Relaxed structures from a DFT study of these cases:
- bulk wurtzite Zn0.67Mg0.33O; ordered alloy with zigzag chains of the rarer cation, stress-free
- bulk CsCl-type IrAl; stress-free
- a shorted capacitor of wurtzite Zn0.67Mg0.33O (0001) between Ir-ended IrAl(001) electrodes; 8 cation planes thick, ordered alloy with zigzag chains of the rarer cation, CsCl-type IrAl strained to fit the film, abrupt single-domain model

They can include metastable forms, forms that only their symmetry keeps from distorting, and reference structures, such as a clean host or a free molecule. Many lattices were held, and may come from another functional. Learned potentials proposed many of the starting structures, and made any amorphous part.

A periodic stack of film and electrode (30 Al, 40 Ir, 24 Mg, 72 O and 48 Zn atoms), relaxed in r2SCAN+rVV10 with its third lattice vector free:
214
Lattice="5.6074 0 0 -2.8037 14.5735 0 1.4394 0.2279 32.1561" pbc="T T T"
Zn 2.818 1.729 0.015
Zn 2.823 8.109 0.019
Mg 0.015 9.953 0.005
Zn 2.84 11.271 0.048
Zn 0.033 13.139 0.045
Mg 2.815 14.452 0.01
O -0.046 3.293 1.837
O -0.047 6.542 1.83
O 2.795 4.921 1.883
O 5.61 0.016 1.972
O 2.782 1.689 1.982
O 2.785 8.145 1.985
O 0.007 9.819 1.968
O 2.794 11.358 2.016
O -0.012 13.052 2.013
Zn 4.672 1.665 2.54
Zn 1.825 3.322 2.517
Mg 4.656 4.918 2.498
Zn 1.817 6.516 2.521
Zn -0.929 8.171 2.537
Mg 1.853 0.084 2.618
Mg 1.856 9.751 2.618
Zn -0.942 11.422 2.619
Zn 1.858 12.987 2.621
O 4.659 1.681 4.517
O 1.844 3.32 4.493
O 4.647 4.919 4.468
O 1.84 6.52 4.495
O -0.947 8.159 4.514
O 1.826 0.074 4.574
O 1.83 9.766 4.572
O -0.957 11.396 4.582
O 1.844 13.017 4.584
Zn 2.783 1.708 5.14
Zn -0.019 3.308 5.136
Mg 2.791 4.92 5.124
Zn -0.027 6.53 5.138
Zn 2.785 8.132 5.137
Mg 5.565 0.069 5.183
Mg -0.038 9.771 5.177
Zn 2.773 11.388 5.188
Zn -0.032 13.026 5.189
O 5.604 0.069 7.139
O 2.795 1.691 7.114
O -0.009 3.311 7.107
O 2.812 4.92 7.088
O -0.01 6.525 7.109
O 2.794 8.149 7.11
O -0.002 9.772 7.136
O 2.791 11.389 7.154
O -0.012 13.029 7.156
Mg 1.864 0.079 7.748
Zn 1.862 3.312 7.74
Mg 4.666 4.916 7.74
Zn 1.864 6.528 7.739
Zn -0.946 8.146 7.744
Mg 1.867 9.763 7.743
Zn 4.663 1.692 7.751
Zn -0.94 11.398 7.76
Zn 1.863 13.018 7.766
O 1.858 0.078 9.707
O 4.673 1.682 9.721
O 1.869 3.318 9.712
O 4.649 4.922 9.698
O 1.869 6.534 9.712
O -0.938 8.166 9.712
O 1.86 9.775 9.702
O -0.934 11.397 9.729
O 1.875 13.03 9.736
Zn 2.799 1.69 10.341
Zn -0.005 3.311 10.331
Zn -0.01 6.537 10.322
Zn 2.799 8.163 10.34
Mg 0.001 9.779 10.328
Zn 2.796 11.392 10.341
Zn -0.006 13.031 10.331
Mg 5.612 0.072 10.351
Mg 2.797 4.926 10.355
O 2.794 1.676 12.315
O -0.012 3.33 12.3
O 2.816 4.925 12.316
O -0.012 6.537 12.29
O 2.802 8.184 12.315
O 0.024 9.781 12.284
O 2.796 11.395 12.317
O -0.009 13.035 12.304
O 2.822 14.659 12.309
Zn 4.672 1.703 12.926
Zn 1.856 3.301 12.925
Zn 1.859 6.553 12.902
Zn -0.919 8.172 12.914
Zn -0.925 11.394 12.902
Zn 1.868 13.036 12.905
Mg 4.676 4.937 12.952
Mg 1.864 9.789 12.964
Mg -0.932 14.635 12.96
O 4.667 1.721 14.894
O 1.844 3.314 14.893
O 4.658 4.948 14.917
O 1.838 6.554 14.871
O 4.685 8.183 14.883
O 1.829 9.803 14.934
O -0.919 11.382 14.872
O 1.863 13.068 14.875
O -0.962 14.634 14.928
Zn 2.797 1.699 15.508
Mg 2.769 4.942 15.476
Zn 2.809 8.159 15.466
Zn 2.815 11.45 15.46
Zn 0 12.997 15.513
Mg 2.767 14.681 15.535
Zn 5.596 3.326 15.56
Zn -0.014 6.573 15.552
Mg -0.037 9.783 15.587
O 2.777 4.938 17.415
O 2.824 8.163 17.414
O 2.839 11.458 17.412
O 5.589 0.124 17.503
O 2.795 1.685 17.466
O 5.591 3.339 17.548
O -0.009 6.585 17.539
O 0.013 12.963 17.484
O -0.006 9.76 17.581
Mg 1.926 9.822 17.971
Mg 4.606 4.976 18.15
Mg -0.928 14.597 18.061
Zn 1.89 3.315 18.179
Zn 1.893 6.558 18.156
Zn 1.88 13.057 18.196
Zn 4.622 1.745 18.3
Zn -0.98 11.363 18.32
Zn 4.597 8.152 18.367
Ir 3.264 0.787 20.406
Ir 6.026 0.767 20.409
Ir 3.271 3.637 20.387
Ir 0.428 3.651 20.386
Ir 0.429 6.63 20.371
Ir 3.288 6.651 20.365
Ir 0.416 9.556 20.376
Ir 3.296 9.565 20.368
Ir 0.437 12.46 20.372
Ir 3.265 12.46 20.368
Al 1.861 5.149 21.738
Al 1.845 2.215 21.82
Al 4.642 5.154 21.79
Al 1.86 8.101 21.762
Al 4.648 8.095 21.834
Al -0.959 11.009 21.842
Al 1.854 11.008 21.786
Al -0.957 13.89 21.828
Al 1.838 13.889 21.837
Al 4.646 2.223 21.865
Ir 0.45 3.699 23.432
Ir 0.452 6.62 23.412
Ir 3.246 6.621 23.439
Ir 0.452 9.546 23.444
Ir 3.245 0.766 23.492
Ir 6.053 0.767 23.481
Ir 3.246 3.697 23.456
Ir 3.245 9.549 23.472
Ir 0.446 12.443 23.483
Ir 3.246 12.446 23.492
Al 1.846 5.162 24.94
Al 4.654 5.163 24.935
Al 4.653 8.086 24.947
Al 1.845 2.229 24.97
Al 4.652 2.232 24.967
Al 1.847 8.088 24.953
Al -0.956 10.994 25.001
Al 1.847 10.998 25.006
Al -0.957 13.885 25.017
Al 1.848 13.89 25.016
Ir 3.249 0.788 26.548
Ir 3.248 3.699 26.486
Ir 6.052 3.697 26.481
Ir 0.445 6.623 26.47
Ir 3.248 6.621 26.478
Ir 0.444 9.535 26.533
Ir 3.249 9.527 26.538
Ir 6.052 0.78 26.55
Ir 0.446 12.449 26.577
Ir 3.25 12.434 26.581
Al 1.888 5.159 28.04
Al 4.612 5.158 28.032
Al 1.862 2.262 28.096
Al 4.639 2.266 28.093
Al 1.864 8.057 28.088
Al 4.636 8.053 28.078
Al 1.846 10.966 28.164
Al 4.655 10.969 28.159
Al -0.957 13.917 28.168
Al 1.853 13.916 28.167
Ir 3.258 3.685 29.501
Ir 6.059 3.822 29.474
Ir 0.446 6.51 29.456
Ir 3.26 6.631 29.493
Ir 3.256 0.746 29.557
Ir 6.056 0.986 29.564
Ir 0.441 9.326 29.556
Ir 3.256 9.565 29.553
Ir 0.451 12.334 29.578
Ir 3.256 12.544 29.58
O 0.469 5.144 31.383
O 3.287 0.367 31.627
O 6.088 1.674 31.592
O 3.294 3.541 31.58
O 3.298 6.76 31.573
O 0.482 8.614 31.581
O 3.293 9.925 31.625
O 0.487 11.794 31.618
O 3.289 13.068 31.623
Zn 1.399 3.397 32.01
Zn 1.405 6.889 32.001
Mg 4.235 5.152 32.073
